DFT results

Task: estimate the DFT (PBE) result for Bi2FeAlO6 (R3) (remark: not the ground state; doubtful).
Answer: hole effective mass (harmonic mean over directions) 5.342 m0

Q: What does DFT (PBEsol) give for ordered CsCl0.5Br0.5 (P4/mmm) (-3% (001) biaxial strain)?
A: The hole effective mass (harmonic mean over directions) is 1.046 m0, the E(ε) − E(0) is 8.065 meV per atom and the mean in-plane stress (negative in compression) is -1.232 GPa.

Q: What does r2SCAN meta-GGA give for TlYS2 (R-3m)?
A: The hole effective mass (harmonic mean over directions) is 0.355 m0 and the melting temperature Tm is 1509 K.

Q: What does DFT (PBE) give for ordered Ba0.5Sr0.5TiO3 (Imm2) (+2.4% (010) biaxial strain)?
A: The hole effective mass (harmonic mean over directions) is 1.366 m0, the E(ε) − E(0) is 5.519 meV per atom and the mean in-plane stress (negative in compression) is 2.801 GPa.

Q: What does r2SCAN meta-GGA give for Ca4GeN4 (P2_1/c) (+3% (010) biaxial strain) (remark: doubtful)?
A: The hole effective mass (harmonic mean over directions) is 1.086 m0 and the E(ε) − E(0) is 16.21 meV per atom.

Task: estimate the DFT (PBE) result for Pb2MoWO8 (I-4) (-2% uniaxial strain along [110]) (remark: doubtful).
Answer: hole effective mass (harmonic mean over directions) 1.451 m0

Task: estimate the optB88-vdW result for AgYF2I2 (R3m).
Answer: hole effective mass (harmonic mean over directions) 0.725 m0

Q: What does PBE+D3(BJ) give for ordered Sn1.5Ge1.5N4 (R-3m) (+0.75% (0001) biaxial strain) (remark: doubtful)?
A: The hole effective mass (harmonic mean over directions) is 1.050 m0.

Task: estimate the DFT (PBEsol) result for YGaN2 (I4_1/amd) (at the lattice parameters of YAlN2).
Answer: hole effective mass (harmonic mean over directions) 0.529 m0

Task: estimate the RPBE+D3 result for zinc-blende GaP (F-43m) (+2.4% biaxial strain in the (001) plane, other dimensions held).
Answer: hole effective mass (harmonic mean over directions) 0.177 m0, E(ε) − E(0) 12.98 meV per atom and mean in-plane stress (negative in compression) 3.980 GPa
In the lab, unstrained GaP (cubic, F-43m) shows a hole mass of 0.6 m_e.

Task: estimate the mBJ result for GeZr2O6 (C2) (+1.5% uniaxial strain along [001], other dimensions held) (remark: doubtful).
Answer: hole effective mass (harmonic mean over directions) 4.401 m0

Task: estimate the BLYP result for Al2Te3 (aluminum telluride) (R3) (sheared by +1.5% between the [1-100] and [0001] axes) (remark: doubtful).
Answer: hole effective mass (harmonic mean over directions) 0.498 m0

Q: What does GLLB-SC give for HfTi3O8 (Cm)?
A: The hole effective mass (harmonic mean over directions) is 1.556 m0.

Task: estimate the DFT (PBE) result for Ba3HfSn2O9 (P-3m1) (remark: doubtful).
Answer: hole effective mass (harmonic mean over directions) 1.076 m0

Task: estimate the DFT (PBEsol) result for matlockite-type SrFBr (P4/nmm) (-2% uniaxial strain along [110]) (remark: doubtful).
Answer: hole effective mass (harmonic mean over directions) 1.157 m0

Task: estimate the r2SCAN+rVV10 result for ordered Zr0.25Ti0.75O2 (C222) (under uniaxial strain of +1.5% in the [010] direction) (remark: doubtful).
Answer: hole effective mass (harmonic mean over directions) 2.584 m0

Q: What does DFT (PBEsol) give for PbCdSSe (R3m) (pressure: 1 GPa)?
A: The hole effective mass (harmonic mean over directions) is 0.417 m0.

Q: What does DFT-LDA give for ScAgO2 (R3m) (remark: doubtful)?
A: The hole effective mass (harmonic mean over directions) is 3.402 m0.

Q: What does GFN1-xTB (tight binding) give for a 2D form of WS2 (tungsten disulfide) (isotropic in-plane strain of -0.5%)?
A: The hole effective mass (harmonic mean over directions) is 0.673 m0, the E(ε) − E(0) is 0.657 meV per atom and the mean in-plane 2D stress (positive = tensile) is -0.714 N/m.

Q: What does revPBE+D3(BJ) give for ordered Cd0.6Zn0.4S0.8Se0.2 (R3m)?
A: The hole effective mass (harmonic mean over directions) is 0.393 m0, the Voigt–Reuss–Hill shear modulus is 17.50 GPa, the Hill-averaged Young's modulus is 48.00 GPa, the elastic tensor component C11 is 88.14 GPa and the elastic tensor component C12 is 46.54 GPa.

Task: estimate the DFT (PBE) result for ordered W0.5Mo0.5O3 (P4cc) (remark: doubtful).
Answer: hole effective mass (harmonic mean over directions) 1.334 m0

Task: estimate the WC result for Na4PbCTe (R3m).
Answer: hole effective mass (harmonic mean over directions) 0.723 m0

Task: estimate the PBEsol+U result for Pb2TiSnO6 (Amm2) (sheared by +4.5% between the [001] and [010] axes) (remark: doubtful).
Answer: hole effective mass (harmonic mean over directions) 0.724 m0

Task: estimate the revPBE result for PbSrZr2O6 (I-42m).
Answer: hole effective mass (harmonic mean over directions) 1.905 m0

Task: estimate the r2SCAN meta-GGA result for InAl2P2As (Imm2) (at the lattice parameters of GaAl2P2As) (remark: doubtful).
Answer: hole effective mass (harmonic mean over directions) 0.524 m0

Task: estimate the DFT (PBE) result for In2Ga3P4As (Imm2) (+1.6% biaxial strain in the (010) plane, other dimensions held).
Answer: hole effective mass (harmonic mean over directions) 0.087 m0, E(ε) − E(0) 5.608 meV per atom and mean in-plane stress (negative in compression) 2.404 GPa

Task: estimate the PW91 result for Cd4SeTe3 (P3m1) (-1% biaxial strain in the (0001) plane).
Answer: hole effective mass (harmonic mean over directions) 0.132 m0

Q: What does r2SCAN meta-GGA give for ordered Hf0.25Zr0.5Ti0.25O2 (Amm2) (remark: doubtful)?
A: The hole effective mass (harmonic mean over directions) is 1.714 m0.

Q: What does DFT (PBEsol) give for a 2D form of ordered Cd0.25Mg0.75O?
A: The hole effective mass (harmonic mean over directions) is 2.187 m0.

Task: estimate the RPBE result for ordered K0.5Na0.5I (R-3m).
Answer: hole effective mass (harmonic mean over directions) 1.228 m0

Q: What does GLLB-SC give for a 2D form of PbCdBr4?
A: The hole effective mass (harmonic mean over directions) is 1.214 m0.

Q: What does DFT (PBEsol) give for Cs4InNbBr12 (R-3m) (+1.6% strain along the [11-20] axis, no transverse cell relaxation)?
A: The hole effective mass (harmonic mean over directions) is 2.298 m0.